We ran PBE on AgIn2Bi (space group No. 65) (in the unit cell of AgIn2Sn) (remark: doubtful) and found that its average DOS within approximately ±0.2 eV of the Fermi level is 0.445 states/eV per atom and its avg. Fermi velocity vF is 9.693 10⁵ m/s.

We ran PET-OMAD-S (machine-learned potential) on LaTiSi2 (space group No. 31) (biaxial ε∥ = +1%, (001) plane) and found that its volume per atom is 19.3 Å³ per atom.

We ran EAM (force field) on Fe3Ni2 (space group No. 123) (biaxial ε∥ = +1.2%, (001) plane) (remark: doubtful: it relaxed to a cell whose proportions differ from the given one's by over 8%) and found that its energy relative to the unstrained structure is 0.781 meV atom⁻¹ and its mean in-plane normal stress in the tension-positive convention is 0.961 GPa.

When TiTa (space group P3m1) is calculated with PBEsol, the formation energy from the elements is 0.16 eV/atom.

We ran MS2 on K2FCl (space group P4/mmm) (remark: doubtful) and found that its hole effective mass (harmonic mean over directions) is 4.445 mₑ.

When iron palladium (FePd) (space group No. 166) (biaxial ε∥ = -1%, (0001) plane) is calculated with LDA, the average DOS within approximately ±0.2 eV of the Fermi level is 0.830 states/eV per atom, the avg. Fermi velocity vF is 4.045 10⁵ m/s, the spin polarisation in the vicinity of the Fermi level is -60.64 % and the maximum local spin moment is 2.749 μB. In the lab, unstrained FePd (CuAuI type, P4/mmm) shows an ordered moment of 2.85 μB (for Fe).

We ran PBE on MgZnSi2O6 (space group No. 146) and found that its volume per atom is 9.3 Å³ per atom.

We ran PBE+D3(BJ) on W4S7Se (space group Pm) and found that its shortest bond length from W to its first coordination sphere is 2.401 angstrom and its maximum first-shell W–neighbour separation r_max is 2.531 angstrom.

When Ga4Al3N7 (space group No. 160) is calculated with PBEsol, the formation energy from the elements is -0.99 eV/atom.

We ran PBE+D3 on zinc silicon nitride (ZnSiN2) (space group No. 187) and found that its volume per atom is 12.3 Å³ per atom.

We ran r2SCAN+rVV10 on SnMoTe4 (space group No. 10) and found that its average distance from the Te site to its 3 nearest neighbors is 2.867 angstrom.

We ran LDA on cubic perovskite lead titanate (relaxed from Pm-3m) and found that its bulk modulus B0 is 207 GPa. When PbTiO3 (tetragonal perovskite, P4mm) is measured, the bulk modulus is 82.4 GPa (298 K, Birch-Murnaghan fit with K0' fixed at 4, high-pressure X-ray diffraction).

We ran optB88-vdW on Co3Ge2 (space group No. 187) (+0.75% uniaxial strain parallel to [0001]) and found that its average DOS within approximately ±0.2 eV of the Fermi level is 0.906 states/eV per atom, its spin polarisation in the vicinity of the Fermi level is -28.14 % and its maximum local spin moment is 0.740 μB.

We ran rev-vdW-DF2 on Sn4C3Ge (space group No. 156) (-1% uniaxial strain parallel to [1-100]) and found that its a is 3.675 angstrom, its cell length c is 12.87 angstrom, its theoretical density is 6.405 g/cm^3, its avg. NN distance rNN is 2.262 angstrom, its shortest bond length from C to its first coordination sphere is 2.210 angstrom and its maximum first-shell C–neighbour separation r_max is 2.242 angstrom.

We ran r²SCAN on SnMgSiGeN4 (space group Cm) (+1% biaxial strain in the (001) plane) and found that its volume per atom is 12.8 Å³ per atom.

We ran PBE on ZrTiSi4 (space group No. 38) (+1% uniaxial strain parallel to [010]) and found that its density of states at the Fermi level is 0.212 states/eV per atom, its energy relative to the unstrained structure is 0.903 meV atom⁻¹ and its uniaxial stress (+ tensile, − compressive) is 1.959 GPa.